Simulation summary

Crystal  Space group  System  Theory  Remark  Theoretical bandgap energy [eV]
SrCuSn₂  -  slab model of the (001) surface, ~9 Å thick, outermost Sn replaced by Ge  optPBE-vdW  -  0.00
orthorhombic YbBr₂  Pnnm  (001) slab, film 10.6 angstroms in thickness  DFT-HSE06  4f levels left out  5.31